1. OH-functionalized amorphous SiO2 at 4.1 OH/nm², etch step (*O)2SiF2 + CF4(g) → (*O)SiF3 + *OCF3 (CF4 breaking the Si-O back bond; once the site has reacted with 1 HF), cleavage of the 1.61 Å bond of the Si initially coordinated by F at 1.57 and 1.58 Å and O at 1.60 and 1.61 Å, cell area 1.45 nm²: r²SCAN+rVV10 (remark: one patch of a glass that a learned potential made; one site of one small amorphous model; the surface is metastable, as it has a lower form; so low a frequency is only rough) transition-state imaginary frequency ν‡ (lower limit) 140 cm-1
2. stepped Si(001)-2x1:H surface, SB steps, no rebonding at the edge, reaction Si2H6(g) + H* → SiH3* + SiH4(g) (exchange with a surface group; the molecule's Si atom gives one of its own H atoms to the leaving group, and takes the surface's) at a surface Si atom at a step's edge, in-plane supercell area 4.73 nm²: r²SCAN+rVV10 lower bound on the magnitude of the imaginary frequency at the transition state 54 cm-1